Simulation summary

Calculations on the Si-N bond-breaking reaction in wet etching of silicon nitride by aqueous F⁻ (cluster model SiF3-NHSiH3) (4 further explicit waters, etchant at 1 mol/L, associative path) with r2SCAN-D4/SMD//B3LYP-D4 (remark: this method missed its lab check) yield a ΔG of the reactant complex vs. separated reactants (25 °C) of 12.1 kJ/mol, a Gibbs energy of activation Δ‡G for TS1 measured from the isolated reactants (formation of the Si-F bond, 25 °C) of 18.2 kJ/mol, a relative Gibbs energy of intermediate 1 (adduct, 25 °C, separated reactants = 0) of -37.6 kJ/mol, a Gibbs energy at 25 °C of the second transition state, where the silicon–oxygen bond forms, referenced to infinitely separated reactants of -2.7 kJ/mol, a second-intermediate free energy referenced to the free reactants (adduct, 25 °C) of -11.5 kJ/mol and a Gibbs free energy of TS3 (2 H transfers) relative to the separated reactants at 25 °C of -6.3 kJ/mol.
Calculations on the aqueous oxidation of the Si-Si bond of Si(OH)3-SiH2PH2 (a cluster model of phosphorus-doped silicon) by HO2⁻ (3 further explicit waters, etchant at 1 mol/L, multistep oxidation) with ωB97M-V/SMD//B3LYP-D4 (remark: this method missed its lab check) yield a ΔG of the reactant complex vs. separated reactants (25 °C) of -17.0 kJ/mol, a Gibbs energy of activation Δ‡G for TS1 measured from the isolated reactants (formation of the Si-O bond, 25 °C) of 19.5 kJ/mol, a G(adduct intermediate) − G(separated reactants) at 25 °C of -0.6 kJ/mol, a free energy of the second transition state (Si–O bond forming, Si–Si and O–O bonds breaking, hydrogen transfer) with respect to the isolated reactants at 25 °C of 26.6 kJ/mol and a product-complex free energy at 25 °C, referenced to the free reactants of -561.3 kJ/mol.
Calculations on the aqueous cleavage of the Si-Si bond of Si(OH)3-Si(OH)3 (a cluster model of silicon) by F⁻ (3 further explicit waters, etchant at 1 mol/L, associative path) with PBE0-D3(BJ)/SMD//B3LYP-D4 (remark: this method missed its lab check) yield a ΔG of the reactant complex vs. separated reactants (25 °C) of -6.4 kJ/mol, a Gibbs energy of activation Δ‡G for TS1 measured from the isolated reactants (formation of the Si-F bond, 25 °C) of 30.7 kJ/mol, a relative Gibbs energy of intermediate 1 (adduct, 25 °C, separated reactants = 0) of 23.1 kJ/mol, a ΔG(TS2, Si–Si cleavage) vs. separated reactants at 25 °C of 71.2 kJ/mol, a free energy of intermediate 2, with the bond cleaved and a new group on the centre, relative to the isolated reactants at 25 °C of 44.6 kJ/mol and a product-complex free energy at 25 °C, referenced to the free reactants of -109.0 kJ/mol.
With ωB97M-V/C-PCM//B3LYP-D4, we obtain for the aqueous cleavage of the Si-H bond of SiH(SiH3)F-H (a cluster model of silicon) by HF2⁻ (3 further explicit waters, etchant at 1 mol/L, associative path) (remark: this method missed its lab check) a ΔG of the reactant complex vs. separated reactants (25 °C) of 22.7 kJ/mol, a G(adduct intermediate) − G(separated reactants) at 25 °C of 6.3 kJ/mol, a Gibbs energy of the second transition state relative to the separated reactants (Si-O forms, Si-H breaks and H transfer, 25 °C) of 56.1 kJ/mol and a product-complex free energy at 25 °C, referenced to the free reactants of -94.7 kJ/mol.
Calculations on the cleavage by aqueous H2F3⁻ of the Si–O bond in the PSG cluster model Si(OH)3-OPO(OH)2 (3 further explicit waters, etchant at 1 mol/L, associative path) with PBE0-D3(BJ)/SMD//B3LYP-D4 (remark: this method missed its lab check) yield a ΔG of the reactant complex vs. separated reactants (25 °C) of -35.5 kJ/mol, a Gibbs activation energy ΔG‡ of TS1 measured from the separate reactants (4 H transfers with formation of the Si-F bond, 25 °C) of 8.3 kJ/mol, a relative Gibbs energy of intermediate 1 (adduct, 25 °C, separated reactants = 0) of -27.3 kJ/mol, a ΔG‡ of TS2 (2 H transfers) measured from the separated reactants at 25 °C of -0.6 kJ/mol, a second-intermediate free energy referenced to the free reactants (adduct, 25 °C) of -32.0 kJ/mol and a relative Gibbs energy of TS3 (Si-O scission and H transfer, 25 °C, separated reactants = 0) of -16.4 kJ/mol.
Calculations on Si–N bond cleavage in Si(OH)3-N(CH3)SiH3 (a cluster model of SiCN) by HF in aqueous solution (3 further explicit waters, etchant at 1 mol/L, associative path) with PBE0-D3(BJ)/SMD//B3LYP-D4 (remark: this method missed its lab check) yield a ΔG of the reactant complex vs. separated reactants (25 °C) of 18.9 kJ/mol, a Gibbs energy of activation Δ‡G for TS1 measured from the isolated reactants (formation of the Si-F bond, 25 °C) of 42.2 kJ/mol, a G(adduct intermediate) − G(separated reactants) at 25 °C of -12.0 kJ/mol, a ΔG‡(TS2) with respect to the separated reactants for Si–N bond scission at 25 °C of -2.4 kJ/mol and a product-complex free energy at 25 °C, referenced to the free reactants of -41.6 kJ/mol.
Calculations on the Si etch reaction in which HF2⁻(aq) accompanied by NH4⁺(aq) cleaves the Si-Si bond of the model cluster SiH(OH)2-SiH3 (3 further explicit waters, etchant at 1 mol/L, its parts already together, associative path) with PBE0-D3(BJ)/SMD//B3LYP-D4 (remark: this method missed its lab check) yield a ΔG of the reactant complex vs. separated reactants (25 °C) of 10.1 kJ/mol, a Gibbs energy of activation Δ‡G for TS1 measured from the isolated reactants (formation of the Si-F bond, 25 °C) of 49.6 kJ/mol, a relative Gibbs energy of intermediate 1 (adduct, 25 °C, separated reactants = 0) of 35.4 kJ/mol, a ΔG(TS2, Si–Si cleavage) vs. separated reactants at 25 °C of 59.9 kJ/mol, a free energy of intermediate 2, with the bond cleaved and a new group on the centre, relative to the isolated reactants at 25 °C of 40.6 kJ/mol and a product-complex free energy at 25 °C, referenced to the free reactants of -98.5 kJ/mol.
Calculations on Si–N bond cleavage by aqueous NH2O⁻ in the silicon nitride cluster model Si(NHSiH3)3-NH2 (3 further explicit waters, etchant at 1 mol/L, associative path) with PBE0-D3(BJ)/SMD//B3LYP-D4 (remark: this method missed its lab check) yield a ΔG of the reactant complex vs. separated reactants (25 °C) of 5.4 kJ/mol, a Gibbs free energy of the first transition state (Si-O bond formation and H transfer) relative to the separated reactants at 25 °C of 60.1 kJ/mol, a relative Gibbs energy of intermediate 1 (adduct, 25 °C, separated reactants = 0) of 29.6 kJ/mol, a Gibbs free energy of the second transition state (H transfer) relative to the separated reactants at 25 °C of 35.6 kJ/mol and a second-intermediate free energy referenced to the free reactants (adduct, 25 °C) of 6.8 kJ/mol.
With LC-ωPBE-D3(BJ)/SMD//B3LYP-D4, we obtain for the aqueous cleavage of the Zr-O bond of Zr(OH)3-OZr(OH)3 (a cluster model of ZrO2) by HF (6 further explicit waters, etchant at 1 mol/L, a path on which the metal first binds the new group) (remark: this method missed its lab check; includes the metal's uptake of water; the metal may hold too few waters; forms with a further bridge, which can be much lower, were left out) a ΔG of the reactant complex vs. separated reactants (25 °C) of -105.2 kJ/mol, a Gibbs energy of activation Δ‡G for TS1 measured from the isolated reactants (formation of the Zr-F bond, 25 °C) of -71.6 kJ/mol, a ΔG of the first intermediate (bond unbroken, new non-aqua ligand on the metal) vs. separated reactants at 25 °C of -128.7 kJ/mol, a ΔG‡ of TS2 (2 H transfers) measured from the separated reactants at 25 °C of -105.8 kJ/mol, a Gibbs free energy change at 25 °C from the separated reactants to the second intermediate, with the bond intact and a new non-water ligand on the metal center of -134.1 kJ/mol and a Gibbs free energy of TS3 (2 H transfers) relative to the separated reactants at 25 °C of -91.2 kJ/mol.
Calculations on aqueous-phase Si–O bond breaking in the Si(OH)3-OB(OH)2 borosilicate-glass cluster model by HF and HCl (3 further explicit waters, etchant at 1 mol/L, its parts already together, associative path) with LC-ωPBE-D3(BJ)/SMD//B3LYP-D4 (remark: this method missed its lab check) yield a ΔG of the reactant complex vs. separated reactants (25 °C) of 20.8 kJ/mol, a Gibbs free energy of the first transition state (Si-F bond formation and H transfer) relative to the separated reactants at 25 °C of 56.9 kJ/mol, a relative Gibbs energy of intermediate 1 (adduct, 25 °C, separated reactants = 0) of 29.4 kJ/mol, a Gibbs free energy of the second transition state (H transfer) relative to the separated reactants at 25 °C of 36.1 kJ/mol, a second-intermediate free energy referenced to the free reactants (adduct, 25 °C) of 29.7 kJ/mol and a ΔG(TS3, Si–O cleavage) vs. separated reactants at 25 °C of 33.2 kJ/mol.
Calculations on the aqueous reaction of the OH⁻ ion with B(OH)2-OSi(OH)3 (a model cluster for borosilicate glass) that breaks the B–O bond (1 further explicit water, etchant at 1 mol/L, associative path) with DLPNO-CCSD(T)/CBS//B3LYP-D4 plus ωB97M-V/SMD solvation (remark: this method missed its lab check; with so few waters the separated reactants lie too high, so the etchant seems too reactive) yield a ΔG of the reactant complex vs. separated reactants (25 °C) of -44.6 kJ/mol, a Gibbs activation energy ΔG‡ of TS1 measured from the separate reactants (2 H transfers with formation of the B-O bond, 25 °C) of -1.4 kJ/mol, a G(adduct intermediate) − G(separated reactants) at 25 °C of -52.5 kJ/mol, a ΔG‡(TS2) with respect to the separated reactants for B–O bond scission at 25 °C of -1.8 kJ/mol and a product-complex free energy at 25 °C, referenced to the free reactants of -49.0 kJ/mol.
Calculations on the aqueous cleavage of the Si-O bond of Si(CH3)(OH)2-OSiH3 (a cluster model of a low-k organosilicate) by acid hydrolysis with H3O⁺ (1 further explicit water, etchant at 1 mol/L, associative path) with ωB97M-V/SMD//B3LYP-D4 (remark: this method missed its lab check; with so few waters the separated reactants lie too high, so the etchant seems too reactive) yield a ΔG of the reactant complex vs. separated reactants (25 °C) of 21.5 kJ/mol, a Gibbs free energy of the first transition state (Si-O bond formation and H transfer) relative to the separated reactants at 25 °C of 74.2 kJ/mol, a G(adduct intermediate) − G(separated reactants) at 25 °C of 74.0 kJ/mol, a G_rel of transition state 2 (H transfer and Si–O bond rupture, 25 °C, zero at the isolated reactants) of 77.6 kJ/mol and a product-complex free energy at 25 °C, referenced to the free reactants of 43.9 kJ/mol.
Calculations on the aqueous oxidation of the Ge-Si bond of Ge(SiH3)3-SiH3 (a cluster model of SiGe) by H2O2 with NH3 (3 further explicit waters, etchant at 1 mol/L, its parts already together, multistep oxidation) with ωB97M-V/C-PCM//B3LYP-D4 (remark: this method missed its lab check) yield a ΔG of the reactant complex vs. separated reactants (25 °C) of 38.7 kJ/mol, a Gibbs energy of activation Δ‡G for TS1 measured from the isolated reactants (formation of the Si-O bond, 25 °C) of 67.3 kJ/mol, a Gibbs energy at 25 °C of intermediate 1 (bond not yet cleaved) with respect to the infinitely separated reactants of 58.3 kJ/mol, a ΔG‡(TS2) with respect to the separated reactants for Ge–Si bond scission at 25 °C of 65.0 kJ/mol, a free energy of INT2 (bond broken, no replacement group bound) with respect to the isolated reactants at 25 °C of 40.3 kJ/mol and a free energy of transition state 3 relative to the isolated reactants, Ge-O bond forming as the O-O bond breaks, 25 °C of 70.2 kJ/mol.
With ωB97M-V/C-PCM//B3LYP-D4, we obtain for aq. H2O2 oxidation of Zn(OH)(H2O)2-SH (Zn-S bond, ZnS cluster model) (3 further explicit waters, etchant at 1 mol/L, multistep oxidation) (remark: this method missed its lab check; includes the metal's uptake of water; the metal may hold too few waters) a ΔG of the reactant complex vs. separated reactants (25 °C) of -20.3 kJ/mol, a Gibbs free energy of the first transition state (Zn-O bond formation and H transfer) relative to the separated reactants at 25 °C of 11.3 kJ/mol, a G_rel of the intermediate after coordination of a new non-water ligand to the metal and before bond cleavage (25 °C, reference: separated reactants) of -11.1 kJ/mol and a product-complex free energy at 25 °C, referenced to the free reactants of -177.8 kJ/mol.
Calculations on the reaction of SiHF2-SiH3 with H2O2/NH3 in water (Si-Si bond oxidation, silicon cluster model) (3 further explicit waters, etchant at 1 mol/L, its parts already together, multistep oxidation) with ωB97M-V/C-PCM//B3LYP-D4 (remark: this method missed its lab check) yield a ΔG of the reactant complex vs. separated reactants (25 °C) of 25.5 kJ/mol, a Gibbs free energy of the first transition state (Si-O bond formation and H transfer) relative to the separated reactants at 25 °C of 32.9 kJ/mol, a G(adduct intermediate) − G(separated reactants) at 25 °C of -7.2 kJ/mol, a free energy of the second transition state (Si–O bond forming, Si–Si and O–O bonds breaking, hydrogen transfer) with respect to the isolated reactants at 25 °C of 23.7 kJ/mol and a product-complex free energy at 25 °C, referenced to the free reactants of -568.1 kJ/mol.
Calculations on aqueous-phase rupture of the Si–O linkage by H3PO4 in titanium silicate modeled as the cluster Si(OH)3-OTi(OH)3 (3 further explicit waters, etchant at 1 mol/L, associative path) with ωB97M-V/C-PCM//B3LYP-D4 (remark: this method missed its lab check; includes the metal's uptake of water; the metal may hold too few waters; forms with a further bridge, which can be much lower, were left out) yield a ΔG of the reactant complex vs. separated reactants (25 °C) of -23.0 kJ/mol, a Gibbs energy of activation Δ‡G for TS1 measured from the isolated reactants (formation of the Si-O bond, 25 °C) of 12.7 kJ/mol, a G(adduct intermediate) − G(separated reactants) at 25 °C of 5.2 kJ/mol, a ΔG‡(TS2) with respect to the separated reactants for Si–O bond scission at 25 °C of 42.7 kJ/mol and a product-complex free energy at 25 °C, referenced to the free reactants of 0.3 kJ/mol.